DFT results

MGGAC run on GaAl5As2Sb4 [P3m1], Zn substituting for Ga, 1 in 4 (remark: doubtful: the moment doesn't fit the electron count, so bands are partly filled on this k-mesh) finished: net spin moment of the cell = 0.710 μB, largest spin moment on one atom = 0.056 μB
LDA run on Rb2Sb2SSe3 [P1], I substituting for Se (site 1 of 3), 1 in 12 finished: net spin moment of the cell = 1 μB, largest spin moment on one atom = 0.696 μB